Calculated properties

Within r2SCAN molecular dynamics, the recoil ejection of H from the surface of rearranged form of amorphous HfO2 with F, then modified (added HF: 5.0 per nm²) (H atom 2.36 Å below the topmost atom, with 1 H-F bond to the surface, recoil along the outward surface normal, 1.19 nm² cell, 0 K) (remark: not checked against measurements; a learned potential made the glass; from the kinematics of one elastic head-on hit from behind, so not a sputtering threshold) is found to have a minimum He ion energy to give the threshold recoil of 9.85 eV, a minimum Ne ion energy to give the threshold recoil of 34.9 eV, a minimum Ar ion energy to give the threshold recoil of 65.9 eV, a minimum Kr ion energy to give the threshold recoil of 135 eV, a minimum Xe ion energy to give the threshold recoil of 209 eV and a minimum electron energy to give the threshold recoil of 2.90 keV. Within r2SCAN molecular dynamics, the recoil ejection of O from the surface of Ru(0001), with a quarter layer of O in hcp hollows (2×2) (50° off-normal (outward) kick at a random open azimuth on the outermost O atom, 3-fold O-Ru bonded to the surface, 1.01 nm² surface cell at 0 K) (remark: this method missed its lab check on differences between elements' cohesive energies; may be off, as the trajectory didn't conserve energy well; a weaker kick sends it skimming sideways, and might free it in the end; from the kinematics of one elastic head-on hit from behind, so not a sputtering threshold) is found to have a minimum He ion energy to give the threshold recoil of 20.1 eV, a minimum Ne ion energy to give the threshold recoil of 13.1 eV, a minimum Ar ion energy to give the threshold recoil of 15.8 eV, a minimum Kr ion energy to give the threshold recoil of 24.0 eV, a minimum Xe ion energy to give the threshold recoil of 33.3 eV and a minimum electron energy to give the threshold recoil of 86.7 keV. The recoil ejection of Cl from the surface of H-terminated Si0.5Ge0.5(100)-(2×1) (one H per dimer atom) after addition of 2.4 HCl per nm² (Cl recoil perpendicular to and away from the surface, outermost site, 1 Cl–Si surface bond, cell area 1.22 nm², 0 K) was studied in r2SCAN molecular dynamics (remark: not checked against measurements; from the kinematics of one elastic head-on hit from behind, so not a sputtering threshold), where its minimum He ion energy to give the threshold recoil equals 11.2 eV, its minimum Ne ion energy to give the threshold recoil equals 4.43 eV, its minimum Ar ion energy to give the threshold recoil equals 4.11 eV, its minimum Kr ion energy to give the threshold recoil equals 4.90 eV, its minimum Xe ion energy to give the threshold recoil equals 6.11 eV and its minimum electron energy to give the threshold recoil equals 62.3 keV. The recoil ejection of Pt from the surface of pristine Pt(111) (recoil at 25° to the outward surface normal, random open azimuth, outermost Pt with 9 Pt-Pt bonds to the surface, 0.80 nm² periodic cell, 0 K) was studied in r2SCAN molecular dynamics (remark: this method missed its lab check on differences between elements' cohesive energies; r2SCAN probably overstates the slab's magnetism; a weaker kick sends it skimming sideways, and might free it in the end; from the kinematics of one elastic head-on hit from behind, so not a sputtering threshold), where its minimum He ion energy to give the threshold recoil equals 128 eV, its minimum Ne ion energy to give the threshold recoil equals 29.7 eV, its minimum Ar ion energy to give the threshold recoil equals 17.9 eV, its minimum Kr ion energy to give the threshold recoil equals 12.0 eV, its minimum Xe ion energy to give the threshold recoil equals 10.5 eV and its minimum electron energy to give the threshold recoil equals 575 keV. The recoil ejection of H from the surface of α-cristobalite SiO2(101) with 4.9 F per nm², after adding 4.9 HF per nm² (kick along the outward normal to the H atom and not to its ligands, which has 1 H-F bond to the surface or its ligands and lies 1.16 Å below the highest atom, 1.63 nm² cell at 0 K) was studied in r2SCAN molecular dynamics (remark: not checked against measurements; may be off, as the trajectory didn't conserve energy well; from the kinematics of one elastic head-on hit from behind, so not a sputtering threshold), where its minimum He ion energy to give the threshold recoil equals 11.3 eV, its minimum Ne ion energy to give the threshold recoil equals 40.0 eV, its minimum Ar ion energy to give the threshold recoil equals 75.5 eV, its minimum Kr ion energy to give the threshold recoil equals 154 eV, its minimum Xe ion energy to give the threshold recoil equals 240 eV and its minimum electron energy to give the threshold recoil equals 3.32 keV. The recoil ejection of F from the surface of m-ZrO2(-111) surface, modified from bare by replacing O with 2 F (0.8 nm⁻²) (1.33 nm² slab at 0 K, F launched along the outward normal from 0.18 Å below the top atom, 2 bonds to substrate Zr) was studied in r2SCAN molecular dynamics (remark: not checked against measurements; the fragment may still share charge with the slab where its flight was stopped; from the kinematics of one elastic head-on hit from behind, so not a sputtering threshold), where its minimum He ion energy to give the threshold recoil equals 14.2 eV, its minimum Ne ion energy to give the threshold recoil equals 8.16 eV, its minimum Ar ion energy to give the threshold recoil equals 9.33 eV, its minimum Kr ion energy to give the threshold recoil equals 13.5 eV, its minimum Xe ion energy to give the threshold recoil equals 18.5 eV and its minimum electron energy to give the threshold recoil equals 66.3 keV. The recoil ejection of P from the surface of clean (110) surface of InP (P bound to the surface by 3 P-In bonds and 0.01 Å lower than the top atom of the slab, kicked 25° off the outward normal along a random unobstructed azimuth, 1.47 nm² lateral cell, 0 K) was studied in r2SCAN molecular dynamics (remark: not checked against measurements; from the kinematics of one elastic head-on hit from behind, so not a sputtering threshold), where its minimum He ion energy to give the threshold recoil equals 17.5 eV, its minimum Ne ion energy to give the threshold recoil equals 7.42 eV, its minimum Ar ion energy to give the threshold recoil equals 7.20 eV, its minimum Kr ion energy to give the threshold recoil equals 8.99 eV, its minimum Xe ion energy to give the threshold recoil equals 11.5 eV and its minimum electron energy to give the threshold recoil equals 91.8 keV. Within r2SCAN molecular dynamics, the recoil ejection of F from the surface of surface obtained by adding 1.2 F atoms per nm² to bare Mo(110) (outermost F atom with 3 F-Mo bonds to the surface, recoil along the outward surface normal, 0.84 nm² cell, 0 K) (remark: this method missed its lab check on differences between elements' cohesive energies; the fragment may still share charge with the slab where its flight was stopped; from the kinematics of one elastic head-on hit from behind, so not a sputtering threshold) is found to have a minimum He ion energy to give the threshold recoil of 9.23 eV, a minimum Ne ion energy to give the threshold recoil of 5.31 eV, a minimum Ar ion energy to give the threshold recoil of 6.07 eV, a minimum Kr ion energy to give the threshold recoil of 8.80 eV, a minimum Xe ion energy to give the threshold recoil of 12.0 eV and a minimum electron energy to give the threshold recoil of 44.0 keV. Within r2SCAN molecular dynamics, the recoil ejection of Ni from the surface of bare NiAl(110) (kick along the outward normal to the Ni atom, which has 4 Ni-Ni and 6 Ni-Al bonds to the surface and lies 0.17 Å below the highest atom, 0.92 nm² cell at 0 K) (remark: not checked against measurements; from the kinematics of one elastic head-on hit from behind, so not a sputtering threshold) is found to have a minimum He ion energy to give the threshold recoil of 25.4 eV, a minimum Ne ion energy to give the threshold recoil of 7.96 eV, a minimum Ar ion energy to give the threshold recoil of 6.29 eV, a minimum Kr ion energy to give the threshold recoil of 6.26 eV, a minimum Xe ion energy to give the threshold recoil of 7.10 eV and a minimum electron energy to give the threshold recoil of 142 keV. Within r2SCAN molecular dynamics, the recoil ejection of F from the surface of reconstructed amorphous InGaZnO4 with OH, plus 0.9 HF per nm² (F atom 0.22 Å below the topmost atom, with 1 F-Ga bond to the surface, recoil along the outward surface normal, 1.16 nm² cell, 0 K) (remark: not checked against measurements; the fragment may still share charge with the slab where its flight was stopped; a learned potential made the glass; from the kinematics of one elastic head-on hit from behind, so not a sputtering threshold) is found to have a minimum He ion energy to give the threshold recoil of 9.91 eV, a minimum Ne ion energy to give the threshold recoil of 5.70 eV, a minimum Ar ion energy to give the threshold recoil of 6.52 eV, a minimum Kr ion energy to give the threshold recoil of 9.46 eV, a minimum Xe ion energy to give the threshold recoil of 12.9 eV and a minimum electron energy to give the threshold recoil of 47.2 keV. Within r2SCAN molecular dynamics, the recoil ejection of Ti from the surface of bare C54-TiSi2(001) (Ti given momentum along the outward surface normal, 2 Ti-Ti and 8 Ti-Si bonds to the rest of the surface, Δz = 0.07 Å below the highest atom, 1.57 nm² cell, 0 K) (remark: not checked against measurements; the free atom's calculated spin isn't the real one's; from the kinematics of one elastic head-on hit from behind, so not a sputtering threshold) is found to have a minimum He ion energy to give the threshold recoil of 24.4 eV, a minimum Ne ion energy to give the threshold recoil of 8.32 eV, a minimum Ar ion energy to give the threshold recoil of 7.00 eV, a minimum Kr ion energy to give the threshold recoil of 7.50 eV, a minimum Xe ion energy to give the threshold recoil of 8.87 eV and a minimum electron energy to give the threshold recoil of 134 keV. The recoil ejection of O from the surface of Ir(111), with a quarter layer of O in fcc hollows (2×2) (outermost O atom with 3 O-Ir bonds to the surface, recoil along the outward surface normal, 1.02 nm² cell, 0 K) was studied in r2SCAN molecular dynamics (remark: this method missed its lab check on differences between elements' cohesive energies; from the kinematics of one elastic head-on hit from behind, so not a sputtering threshold), where its minimum He ion energy to give the threshold recoil equals 7.54 eV, its minimum Ne ion energy to give the threshold recoil equals 4.89 eV, its minimum Ar ion energy to give the threshold recoil equals 5.91 eV, its minimum Kr ion energy to give the threshold recoil equals 8.97 eV, its minimum Xe ion energy to give the threshold recoil equals 12.5 eV and its minimum electron energy to give the threshold recoil equals 34.1 keV. The recoil ejection of Cu from the surface of surface obtained by adding 4.6 F atoms per nm² to bare Cu(111) (Cu given momentum along the outward surface normal, 9 Cu-Cu and 1 Cu-F bonds to the rest of the surface, Δz = 1.45 Å below the highest atom, 0.66 nm² cell, 0 K) was studied in r2SCAN molecular dynamics (remark: this method missed its lab check on differences between elements' cohesive energies; may be off, as the trajectory didn't conserve energy well; it probably has to squeeze past another atom; from the kinematics of one elastic head-on hit from behind, so not a sputtering threshold), where its minimum He ion energy to give the threshold recoil equals 24.6 eV, its minimum Ne ion energy to give the threshold recoil equals 7.51 eV, its minimum Ar ion energy to give the threshold recoil equals 5.80 eV, its minimum Kr ion energy to give the threshold recoil equals 5.60 eV, its minimum Xe ion energy to give the threshold recoil equals 6.25 eV and its minimum electron energy to give the threshold recoil equals 140 keV.